DFT results

Within rev-vdW-DF2, In6P4SbAs (Cm) (+1.5% biaxial strain in the (010) plane) is found to have a calculated E_gap of 0.00 eV.

Sc2BiS (C2/m) was studied in MS1, where its calculated E_gap equals 0.00 eV.